DFT results

Task: estimate the optB88-vdW//rev-vdW-DF2 result for the reaction Ni(tmeda)Cl* → Ni(tmeda)* + Cl* on Al/Ni-terminated NiAl(110) (tmeda: tetramethylethylenediamine) (remark: the same calculation in rev-vdW-DF2 missed its lab check; no saddle, as the path falls straight to the products).
Answer: energy barrier of the proposed pathway from the adsorbed reactant 0.17 eV

Q: What does r2SCAN+rVV10//rev-vdW-DF2 give for the reaction MoO(C6H6)* → MoO* + C6H6* on Mo(321) (remark: the same calculation in rev-vdW-DF2 missed its lab check; no saddle was found on the path)?
A: The energy barrier of the proposed pathway from the adsorbed reactant is 0.42 eV.

Task: estimate the optB88-vdW//rev-vdW-DF2 result for the splitting of surface-bound C2H2 into 2 surface-bound CH fragments on iridium(111) with a pre-existing carbon coverage of 3.9 atoms per nm² (simulation cell of 1.03 nm² in the surface plane) (remark: the same calculation in rev-vdW-DF2 missed its lab check on clean surfaces' barriers; the search may have missed a lower arrangement of the layer; the barrier may be far too high, as the top wasn't joined to the reactant; no saddle, as the path falls straight to the products).
Answer: energy barrier of the proposed pathway from the adsorbed reactant 0.88 eV and E_max(proposed path) − E(separately adsorbed products) 1.06 eV

Q: What does rev-vdW-DF2 give for the surface reaction MoO2Cl2(a) → MoO2Cl(a) + Cl(a) on the Si termination of tetragonal MoSi2(112) in the presence of 8.1 preadsorbed Cl atoms per nm² (simulation cell of 1.24 nm² in the surface plane) (remark: this method missed its lab check on clean surfaces' barriers; the surface itself rearranges; the layer rearranges into a higher form than its reference, and a lower one may exist; it may split as it lands; the layer has a lower arrangement that the search missed; may include a further rebuilding of the surface; no saddle was found on the path)?
A: The energy barrier of the proposed pathway from the adsorbed reactant is 0.46 eV.